Calculated properties

Within r2SCAN, tetragonal Al3Nb (I4/mmm) (D0₂₂, (001)[010] shear, other stress components relaxed) is found to have a distance between the Nb-Al neighbours that the load stretches most (at 0% shear strain) of 2.875 Å, a distance between the Nb-Al neighbours that the load stretches most (at 1.4% shear strain) of 2.897 Å, a distance between the Nb-Al neighbours that the load stretches most (at 3.5% shear strain) of 2.932 Å, a distance between the Nb-Al neighbours that the load stretches most (at 7% shear strain) of 2.996 Å, a distance between the Nb-Al neighbours that the load stretches most (at 10.5% shear strain) of 3.066 Å and a distance between the Nb-Al neighbours that the load stretches most (at 14% shear strain) of 3.144 Å.